Computed values

compound & space group & case & method & remark & result \\
\hline
α-gallia & R-3c & substitutional Fe on the Ga site, q = +2, S = 3/2, without phonon–carrier scattering, orientational average & PBEsol (partly with r2SCAN force constants) + T-matrix and Boltzmann transport & the same calculation in r2SCAN missed its lab check on dopants that give free carriers; the defect's scattering is probably a little low; leaves out scattering by the defect's spin or reorientation & lattice thermal conductivity at 300 K (1e17 defects/cm³) 15.2 W/(m K); lattice thermal conductivity at 300 K (1e18 defects/cm³) 15.2 W/(m K); lattice thermal conductivity at 300 K (1e19 defects/cm³) 15.1 W/(m K); lattice thermal conductivity at 300 K (1e20 defects/cm³) 13.8 W/(m K); lattice thermal conductivity at 300 K (1e21 defects/cm³) 9.16 W/(m K) \\
4H-carborundum & P6$_3$mc & substitutional W on the C site, 4H, hexagonal C site, q=+3, 1 unpaired e⁻, W in a vacancy–interstitial-like position, 1·10²⁰ defects per cm³, free-carrier scattering neglected, orientation average & HSE06 (partly with r2SCAN force constants) + T-matrix and Boltzmann transport & the same calculation in r2SCAN missed its lab check on dopants that give free carriers; leaves out scattering by the defect's spin or reorientation; from a small supercell, whose images affect the defect strongly & lattice thermal conductivity at 300 K (with only the defect's mass change) 138 W/(m K) \\